formula	system	theory	remark	result
wurtzite AlN with Mg on 8.33% of the cation sites and Si on 8.33% of the cation sites	(0001) film at +1% biaxial strain, one quasi-random Al40Mg4Si4N48 cell, single domain	DFT (r2SCAN)	not checked against measurements	piezoelectric constant e33 1.63 C/m²; piezoelectric constant e31 -0.51 C/m²; piezoelectric constant e15 -0.23 C/m²; piezoelectric constant e31,f of a clamped film -1.01 C/m²
Pca2₁ Hf0.5Zr0.5O2 with 6.25% Sc on cation sites, compensated by vacancies on 1.56% of O sites	(001) film at -2% biaxial strain, one quasi-random Hf15Zr15Sc2O63 cell, single domain, axis 1 the long one and 3 along the polarization as counted from fluorite	r2SCAN+rVV10	not checked against measurements; functionals disagree widely	piezoelectric constant e33 -0.70 C/m²